Computed values

amorphous In-Ga oxide (In:Ga = 1:5), O atom (neighbours Ga at 1.81 Å (which has 4 O), Ga at 1.89 Å (5 O), Ga at 2.00 Å (4 O); 2.4 Å from the defect) at an O vacancy with one H 4.1 Å away (charge +1; as H on metal; the missing O was bonded to 3 Ga; the metals nearest to the vacant site are Ga at 2.2 Å, Ga at 2.6 Å, Ga at 2.9 Å, Ga at 3.1 Å and Ga at 3.1 Å) by HSE06 ΔSCF on r2SCAN geometries (remark: not checked against measurements; a learned potential made the glass; without the cell's charged background, about 0.2 eV higher per unit of positive charge) → ΔE_B(O 1s) with respect to the pristine-film O average -0.23 eV
SiH3F + H2 → SiH4 + HF TS (protolysis, gas phase), singlet-state reaction by ωB97X-D3(BJ) → r(Si–F) for the bond being broken 1.95 angstrom, breaking-bond Si-F MBO 0.51, breaking H–H bond length 0.97 angstrom, Mayer bond order for the hydrogen–hydrogen bond being cleaved 0.44, length of the developing silicon–hydrogen bond 1.70 angstrom, MBO of the forming Si–H bond 0.50
hydroxylated bixbyite Y2O3(111) (3.1 bridging OH/nm²) after adsorption of 4.1 HCl/nm², surface area of 1.94 nm² per cell by r2SCAN+rVV10 (remark: a rebuilt layer, which a real surface needn't reach; from a provisional projection) → average H–O ICOHP of added H bonded to 1 O -9.19 eV, mean hydrogen–oxygen bond order (ICOBI) for added hydrogen bound to 1 O 0.77
cubic diindium trioxide, interstitial H atom neighboring the O self-interstitial (H_i–O_i), net magnetization 1 μB (q = 0), 0 μB (q = -1) by HISS (remark: one charge is never the lowest (negative U); such barriers missed their lab check, and real ones can be far lower) → classical thermal barrier for electron capture from the 1D configuration-coordinate model, starting charge state 0 0.00 eV, Marcus electron-capture barrier, q = 0 0.00 eV
amorphous In-Ga-Zn oxide (In:Ga:Zn = 2:3:1), O atom (neighbours Ga at 1.80 Å (which has 4 O), Zn at 1.98 Å (4 O), In at 2.09 Å (5 O); 2.94 Å from the defect) at interstitial H (charge -1; as H on metal; nearest metals In at 2.0 Å, In at 2.0 Å, Ga at 2.6 Å, Zn at 3.2 Å and In at 3.3 Å) by HSE06 ΔSCF on r2SCAN geometries (remark: not checked against measurements; a learned potential made the glass; usually not the lowest form at this charge; without the cell's charged background, about 0.2 eV higher per unit of positive charge) → ΔE_B(O 1s) with respect to the pristine-film O average -0.32 eV
amorphous InGaZnO4 generated with a cooling rate of 3 K/ps, H atom (neighbours Zn at 1.52 Å (which has 3 O), Zn at 2.11 Å (4 O); nearest O at 2.14 and 2.54 Å) at an O vacancy with one H 2.8 Å away (charge 0; as H on metal; the missing O was bonded to 1 Ga and 3 Zn; the metals nearest to the vacant site are Zn at 1.9 Å, In at 2.2 Å, Zn at 2.6 Å, Zn at 2.7 Å and Zn at 3.1 Å) by HSE06 on r2SCAN geometries (remark: not checked against measurements; a learned potential made the glass; it may ionize in a larger cell; this form is never the stable one in HSE06) → A_iso(¹H) 32.9 MHz, A_min(¹H) (hyperfine principal value of smallest magnitude) 31.4 MHz, ¹H hyperfine coupling tensor principal component (intermediate in magnitude) 32.0 MHz, largest-magnitude principal value of the ¹H hyperfine tensor 35.3 MHz
bare germanium (001) wafer surface, 2×1 reconstructed, reaction GeH3CH3(g) → GeH2CH3* + H* (dissociative adsorption) at neighbouring atoms of two dimers in one row (bare Ge and bare Ge), A = 2.56 nm² per surface cell by transition-state theory on RPBE//r2SCAN+rVV10 (remark: r2SCAN+rVV10 missed its lab check on barriers) → log10 of the reaction rate per free site in s⁻¹ from the gas at 1 Torr and 300 °C -4.4, log10 of the reaction rate per free site in s⁻¹ from the gas at 1 Torr and 400 °C -3.4, log10 of the reaction rate per free site in s⁻¹ from the gas at 1 Torr and 500 °C -2.7
Si(110), with one H on each top Si atom, etch step (*Si)(*SiH)2Si• + CF4(g) → (*Si)(*SiH)2SiF + CF3(g) (the dangling bond taking F from CF4), 1.25 nm² cell by r2SCAN+rVV10 → change in surface-normal dipole per cell at the TS vs. the pre-reaction surface (outward positive) 0.13 e Å, partial atomic charge (Hirshfeld) of the reacting Si in the transition structure 0.08 e, partial atomic charge (Hirshfeld) of the reacting C in the transition structure 0.33 e, partial atomic charge (Hirshfeld) of the reacting F in the transition structure -0.16 e, change in supercell dipole along the outward surface normal, from the pre-reaction surface to the post-reaction surface free of gaseous products -0.09 e Å
copper (111) (clean starting surface, added hydrogen coverage 27.3 nm⁻²), recoil ejection of H from the surface, outermost H atom with 3 H-Cu bonds to the surface, 2.684 eV recoil along the outward surface normal, 0.66 nm² cell, 0 K, single trajectory by r2SCAN molecular dynamics (remark: may be off, as the trajectory didn't conserve energy well) → surface-normal KE of H (t = 2.45 fs) 2.16 eV, surface-normal KE of H (t = 5.42 fs) 1.16 eV, surface-normal KE of H (t = 9.63 fs) 0.54 eV, surface-normal KE of H (t = 15.15 fs) 0.32 eV, surface-normal KE of H (t = 21.57 fs) 0.23 eV
AlN(0001) with OH on three of every four top Al atoms and H2O on the fourth, with adsorbed CO, molecular adsorbate, areal density 1.00 nm⁻² by RPBE-D3//r2SCAN+rVV10 (remark: not checked against measurements; the slab has an unscreened polarization field; the surface is metastable, as it has a lower form) → adsorption energy, defined as E(adsorbate/surface) − E(surface) − E(free adsorbate) -0.14 eV
Ti diffusion along the coincidence interface of Ir(111) with Ti-terminated TiN(111), matched at 16:13 surface cells, rotated by 13.9°, TiN strained by 0.8% and 0.8% by PBEsol (remark: the same calculation in r2SCAN missed its lab check; an idealized interface; metastable, as the host can rebuild around the defect) → Q = E_f + E_m along [-101] (E_f = 0 if no defect must form) 4.15 eV, Q = E_f + E_m along [1-21] (E_f = 0 if no defect must form) 4.15 eV, minimum activation energy over directions, referenced to bulk diffusion -0.64 eV, lowest grain-boundary diffusion activation energy relative to bulk, including the segregation energy -0.50 eV
Hf(cyclo[C(CH2)CHCHCHCH])(CH3O)(MeCp)(CH3) adsorbed on Hf/N-terminated HfN(100) by rev-vdW-DF2 (remark: an adsorbate's ring lies on the surface, and has nearly left its metal) → shortest adsorbate-to-substrate Hf–N bond distance 2.23 angstrom, d_min(Hf_ads-Hf_surf) 3.13 angstrom, shortest adsorbate-to-substrate C–Hf bond distance 2.40 angstrom, shortest adsorbate-to-substrate H–Hf bond distance 2.23 angstrom, shortest adsorbate-to-substrate O–Hf bond distance 2.12 angstrom, length of the longest Hf-C bond within the adsorbed species 2.64 angstrom
SiH2I2* → SiHI2* + H* on Co-precovered Co/Si-terminated CoSi(100) (20.5 Co/nm²), in-plane cell area 1.17 nm² by optB88-vdW//rev-vdW-DF2 (remark: the same calculation in rev-vdW-DF2 missed its lab check on clean surfaces' barriers; an adsorbed state may be short-lived; the saddle is mainly another motion than the bond's breaking; further bonds break past the saddle) → E_TS − E(separately adsorbed products) 1.65 eV
m-hafnium(IV) oxide, Nb on the Hf site neighboring Zr on the Hf site (Nb_Hf–Zr_Hf), q = -1, S = 1, approximate C1 symmetry by HSE06 → spin population summed over all Hf atoms 0.08 electrons, spin population summed over all Nb atoms 1.49 electrons, spin population summed over all O atoms 0.42 electrons, spin population summed over all Zr atoms 0.02 electrons
ZB indium monophosphide, N on the P site neighboring S on the P site (N_P–S_P), charge +1, Cs symmetry, local vibrational mode: the 2nd highest of 3 by r²SCAN → change in harmonic vibrational frequency on ¹⁵N labelling of the ¹⁴N atom of the defect -13.8 cm^-1
ZrSiO4 (space group I41/amd), P on Si's site next to a vacancy of Zr, charge 0, spin 1/2, about C1 symmetry, nucleus: O with 1 Si at 1.63 Å and 2 Zr at 2.13 to 2.33 Å, 2.76 Å from the atom with the most spin by PBEsol on HSE06 geometries (remark: this charge is never the stable one) → isotropic ¹⁷O HFCC -4.19 MHz, axial component of the ¹⁷O hyperfine tensor, (A∥ − A_iso)/2 -8.41 MHz, local spin population from Voronoi analysis 0.051 electrons
Ta2AlC (space group #194), vacancy-mediated migration of Mo, substitutional on the Al site, paired with V_Al by r²SCAN (remark: this method missed its lab check) → Q at fixed vacancy concentration 1.44 eV
rhombohedral yttrium oxide fluoride, interstitial K atom (K_i) by HSE06 (remark: this charge state isn't settled) → nearest-neighbor K-F distance (charge state -2) 2.36 angstrom, nearest-neighbor K-F distance (charge state -3) 2.35 angstrom
clean TiN(100) surface, one impact of a neutral 25 eV Ar atom, θ = 0°, aim point 0.1 Å from the topmost Ti, impact parameter 0.10 Å to an Ti at depth 0.2 Å and 0.10 Å to an N at depth 2.2 Å, T = 0 K, depth positive below the host's top atom, negative above by r2SCAN molecular dynamics (remark: one trajectory, not a mean) → ΔPE at 46.1 fs 16.09 eV, ΔPE at 63.2 fs 13.83 eV, ΔPE at 81.1 fs 10.92 eV, ΔPE at 97.6 fs 7.85 eV, ΔPE at 114.8 fs 9.71 eV, ΔPE at 131.7 fs 10.56 eV
O_i near the a-Al2O3/a-SiO2 interface, z = 5.5 Å into a-Al2O3 (z = 0 at interface 2), nearest bonded atoms 1 O at q = +2 and 2 Al at q = -2 by HISS (remark: one site in one model; shallow levels aren't counted; includes a wider rearrangement of the stack; the defect moves or rebonds away from this site; its depth differs with its charge) → equilibrium trap charge state with E_F at E_v of a-Al2O3 2 e, charge state of lowest formation energy at the conduction band minimum of amorphous Al2O3 -2 e
clean In0.5Ga0.5As(110), F atom (bonded to C; one of 6 alike) of intact adsorbed hexafluoroacetylacetone (enol), coverage = 0.69/nm2 by HSE06 ΔSCF on r2SCAN+rVV10 geometries (remark: not checked against measurements; the alloy is an ordered stand-in) → core-level F 1s binding-energy shift relative to F bonded to C in gaseous Hhfac, a mean over 6 such atoms -1.93 eV
amorphous oxide with a metal composition of In:Ga:Zn = 1:3:6, Zn atom (bonded to 4 O; 3.90 Å from the defect) at an O vacancy (charge +2; the missing O was bonded to 4 Zn; nearest metals Zn at 2.1 Å, Zn at 2.6 Å, Zn at 2.8 Å, Zn at 2.9 Å and Ga at 3.5 Å) by r²SCAN (remark: not checked against measurements; a learned potential made the glass; without the cell's charged background, about 0.2 eV higher per unit of positive charge; with the core hole its sign may differ) → initial-state contribution to the Zn 1s binding energy shift from the average over Zn atoms in the defect-free film -0.19 eV, initial-state Zn 1s core-level binding energy shift relative to the same atom in the defect-free structure 0.11 eV
substitutional Pd at the Al site 5.5 Å below the Al-terminated γ-TiAl(110) surface, Miller indices refer to the four-atom cell by rev-vdW-DF2 → Δz of Pd from the topmost clean-surface atoms (positive outward) -5.56 angstrom, off-center displacement of Pd 0.01 angstrom, distance between Pd and the closest Al atom 2.74 angstrom, distance between Pd and the closest Ti atom 2.84 angstrom, Bader effective charge of Pd -1.92 e, maximum host-atom displacement 0.08 angstrom
P-doped silica glass (PSG, atomic P/Si = 1/8, Si32P4O74 supercell), reaction P-O + H2S → P-SH + H-O of one molecule with one P-O bond, single site picked for low TS energy, d(P–O) = 1.58 Å, attacked P coordination 4 O, leaving O coordination 1 P + 1 Si, ∠P–O–Si = 143° by PBE0-D3(BJ) on r2SCAN+rVV10 geometries (remark: the glass is a bond-switching model; the highest of 2 saddles; a higher saddle may lie on the way) → computed Γ-point band gap of the cell at the transition state 6.68 eV